Simulation summary

r²SCAN predicts that Mg₃Zn₃Mn₂Mo₇ON₁₄ [P3m1] (temperature: 300) has a four-phonon (4ph) share of scattering among the phonons responsible for heat transport at 300 K from the Peierls–Boltzmann equation in r2SCAN of 12.9 %, a thermal-conductivity-weighted median phonon mean free path at 300 K from r2SCAN BTE calculations of 17.9 nm and a lattice thermal conductivity enhancement on isotopic purification at 300 K (r2SCAN) of 17.8 %.

r2SCAN+rVV10 predicts that TlSr₆Ag₃Te₁₄ [P6₃/mcm] (temperature: 300) has a four-phonon (4ph) share of scattering among the phonons responsible for heat transport at 300 K from the Peierls–Boltzmann equation in r2SCAN of 14.0 % and a thermal-conductivity-weighted median phonon mean free path at 300 K from r2SCAN BTE calculations of 9.4 nm.

r²SCAN predicts that Rb4HgGa12Sb6P4 [I-43m] (temperature: 300) has a four-phonon (4ph) share of scattering among the phonons responsible for heat transport at 300 K from the Peierls–Boltzmann equation in r2SCAN of 7.1 % and a thermal-conductivity-weighted median phonon mean free path at 300 K from r2SCAN BTE calculations of 69.9 nm.

r2SCAN+rVV10 predicts that boron monosulfide (BS) [P3̄m1] (temperature: 300) has a four-phonon (4ph) share of scattering among the phonons responsible for heat transport at 300 K from the Peierls–Boltzmann equation in r2SCAN of 2.1 % and a thermal-conductivity-weighted median phonon mean free path at 300 K from r2SCAN BTE calculations of 274.2 nm.

r²SCAN gives Mg₂Mn(CN₂)₃ [P3̄m1] (temperature: 300) a four-phonon (4ph) share of scattering among the phonons responsible for heat transport at 300 K from the Peierls–Boltzmann equation in r2SCAN of 23.0 % and a thermal-conductivity-weighted median phonon mean free path at 300 K from r2SCAN BTE calculations of 16.4 nm.

r²SCAN gives ZnCoS2 [I-42d] (temperature: 300) a four-phonon (4ph) share of scattering among the phonons responsible for heat transport at 300 K from the Peierls–Boltzmann equation in r2SCAN of 16.8 % and a thermal-conductivity-weighted median phonon mean free path at 300 K from r2SCAN BTE calculations of 345.6 nm.

r2SCAN+rVV10 predicts that CdSiO3 [P21/c] (temperature: 300) has a four-phonon (4ph) share of scattering among the phonons responsible for heat transport at 300 K from the Peierls–Boltzmann equation in r2SCAN of 14.8 % and a thermal-conductivity-weighted median phonon mean free path at 300 K from r2SCAN BTE calculations of 15.7 nm.

r²SCAN gives CuGe₂O₅ [Pnma] (temperature: 300) a four-phonon (4ph) share of scattering among the phonons responsible for heat transport at 300 K from the Peierls–Boltzmann equation in r2SCAN of 22.4 % and a thermal-conductivity-weighted median phonon mean free path at 300 K from r2SCAN BTE calculations of 16.5 nm.

r2SCAN+rVV10 predicts that Ca2MgBi2 [Pm] (temperature: 300) has a four-phonon (4ph) share of scattering among the phonons responsible for heat transport at 300 K from the Peierls–Boltzmann equation in r2SCAN of 9.3 % and a thermal-conductivity-weighted median phonon mean free path at 300 K from r2SCAN BTE calculations of 26.8 nm.

r²SCAN predicts that Cu5Be2Si2BS10 [I-4] (temperature: 300) has a four-phonon (4ph) share of scattering among the phonons responsible for heat transport at 300 K from the Peierls–Boltzmann equation in r2SCAN of 7.9 % and a thermal-conductivity-weighted median phonon mean free path at 300 K from r2SCAN BTE calculations of 162.8 nm.

r²SCAN predicts that Ho₃O₃(AsO₄) [C2/m] (temperature: 300) has a four-phonon (4ph) share of scattering among the phonons responsible for heat transport at 300 K from the Peierls–Boltzmann equation in r2SCAN of 4.9 % and a thermal-conductivity-weighted median phonon mean free path at 300 K from r2SCAN BTE calculations of 62.5 nm.

r2SCAN+D4 gives PtGa₂V₂Te₇ [R3m] (temperature: 300) a four-phonon (4ph) share of scattering among the phonons responsible for heat transport at 300 K from the Peierls–Boltzmann equation in r2SCAN of 8.8 % and a thermal-conductivity-weighted median phonon mean free path at 300 K from r2SCAN BTE calculations of 60.9 nm.